VAuS₂ (R-3m), at 20 GPa
functional: PBEsol+DMFT
largest local d moment surviving at long times in the paramagnet: 0.183 μ_B
maximum instantaneous local moment of a d shell: 1.810 μ_B
ratio of the quasiparticle effective mass to the band mass: 1.195

CuSrSe₂ (Cmcm), -2.4% biaxial strain in the (001) plane
functional: PBEsol+DMFT
largest local d moment surviving at long times in the paramagnet: 0.000 μ_B
maximum instantaneous local moment of a d shell: 0.428 μ_B
ratio of the quasiparticle effective mass to the band mass: 1.006

cubic perovskite MoBaO₃ (Pm-3m)
functional: PBEsol+DMFT
largest local d moment surviving at long times in the paramagnet: 0.448 μ_B
maximum instantaneous local moment of a d shell: 1.775 μ_B
ratio of the quasiparticle effective mass to the band mass: 1.487

FeIr3 (Pm-3m)
functional: PBEsol+DMFT
largest local d moment surviving at long times in the paramagnet: 0.820 μ_B
maximum instantaneous local moment of a d shell: 2.045 μ_B
ratio of the quasiparticle effective mass to the band mass: 1.407